DFT results

Q: What does r2SCAN+rVV10 give for Sr2CaAl2As4 in C2/m?
A: The field gradient Vzz (Sr) is 0.80 ×10²¹ V/m², the field gradient's asymmetry (Sr) is 0.55, the quadrupole coupling size (Sr) is 5.90 MHz, the highest NQR line (Sr) is 0.959 MHz, the field gradient Vzz (Ca) is 3.62 ×10²¹ V/m² and the field gradient's asymmetry (Ca) is 0.06.